SnO2 [P42/nmc], (100) surface, 14.4 Å film by RPBE -> electron affinity 6.1 eV; vs lab value: SnO2 (rutile, P42/mnm): electron affinity 4.5 eV (approximate, from conduction band minimum versus vacuum)
matlockite-type SrFBr(100) surface [P4/nmm, #129], 6.3 Å thick film by GGA-PBE -> electron affinity 1.9 eV
NiO2, neutral O vacancy in a sheet, under -1.5% of biaxial strain in its plane, 36-atom cell by GGA-PBEsol (remark: doubtful) -> electron affinity 7.0 eV
wurtzite MgSe(11-20) surface, 6.3 Å thick film by GGA-PBEsol -> electron affinity 3.3 eV
thenardite (Na2SO4) [Fddd], (010) surface, 12.2 Å film by GGA-PBEsol -> electron affinity 2.0 eV
tetragonal ZnO(100) surface [P42/mnm, #136], 11.0 Å thick film by GGA-PBE -> electron affinity 4.6 eV; vs lab value: ZnO (P63mc): electron affinity 4.35 eV (approximate)
alpha-CdSO4(100) surface [Pmn21, #31], 13.1 Å thick film by HSE06@PBE -> electron affinity 4.4 eV
YNbO4 [P2/c], (001) surface, 7.9 Å film by PBE0@PBE -> electron affinity 2.5 eV
orthorhombic In4GaP2As3(100) surface [Imm2, #44], 4.2 Å thick film by r²SCAN -> electron affinity 3.8 eV
Ta2O5 [Cmmm], (010) surface, 19.5 Å film by GGA-PBE -> electron affinity 4.4 eV; vs lab value: Ta2O5 (phase not stated): electron affinity 3.3 eV
BN [P-6m2], sheet, 2 layers by GGA-PBE (remark: doubtful) -> electron affinity 1.4 eV; vs lab value: BN (cubic, F-43m): electron affinity -0.3 eV
trigonal GaAl3N4(11-20) surface [P3m1, #156], 6.3 Å thick film by PBE0@PBE -> electron affinity 2.6 eV
trigonal In2SeS [P-3m1, #164], 2D sheet, layer count 1 by r2SCAN+D3(BJ) (remark: doubtful) -> electron affinity 4.3 eV
tetradymite-type Bi2Se2Te, 2D sheet, 3 ML by r2SCAN+D4 -> electron affinity 4.7 eV
BaCeO3 [Pnma], (001) surface, 6.2 Å film by GGA-PBEsol -> electron affinity 2.8 eV
CsHF2, slab cut parallel to the (100) plane, ~9 Å thick, indexed on the ordered crystal's axes, outermost F replaced by Br by revPBE -> electron affinity 1.9 eV
B1 KF(001) surface, 13.6 Å thick film by HSE06@PBE -> electron affinity 0.7 eV
rhombohedral Ca2NCl(11-20) surface [R-3m, #166], 7.2 Å thick film by HSE06@PBE -> electron affinity 1.5 eV
cubic diamond (C), (111) face, d_slab = 18.6 Å, hydrogen termination by RPBE+D3 -> electron affinity 0.9 eV
Hf2TiSe6 [R-3], sheet, 1 layer by PBE+D3(BJ) -> electron affinity 5.2 eV
CuPt-ordered Ga2PAs [R3m], (11-20) surface, 5.9 Å film by LDA -> electron affinity 5.0 eV
α-HGaO2(010) surface, 7.4 Å thick film by HSE06@PBE -> electron affinity 3.7 eV
monoclinic Mo2S3Se [Cm, #8], 2D sheet, layer count 1 by HSE06@PBE (remark: doubtful) -> electron affinity 3.5 eV
wurtzite AlN(11-20) surface, 11.0 Å thick film by HSE -> electron affinity 2.5 eV; vs lab value: AlN (P63mc): electron affinity 1.9 eV